DFT results

[r²SCAN+rVV10] free-standing (110) slab of monoclinic (P21/c) Hf0.5Zr0.5O2 with 8 cation layers, Hf and Zr on alternating planes, each surface covered with 1 H2O per 38 Å² cell (remark: not checked against measurements; sensitive to the arrangement of H): abs. face-to-face vacuum-level offset = 0.09 eV, ionisation potential shift relative to the clean slab (measured from the bulk valence band maximum, averaged over the two faces) = 0.76 eV
[LDA on r²SCAN+rVV10 geometries] free-standing (110) slab of monoclinic (P21/c) ZrO2 with 8 cation layers, H2O coverage of 1 per 39 Å² on each side (remark: not checked against measurements; sensitive to the arrangement of H): abs. face-to-face vacuum-level offset = 0.00 eV
[HSE06 on r²SCAN+rVV10 geometries] Pca2_1 HfO2 (010) slab in vacuum (2 cation layers), polar axis along c, 2 H2O adsorbed on each surface per 26 Å² cell (remark: not checked against measurements; sensitive to the arrangement of H): abs. face-to-face vacuum-level offset = 0.00 eV, ionisation potential shift relative to the clean slab (measured from the bulk valence band maximum, averaged over the two faces) = -0.46 eV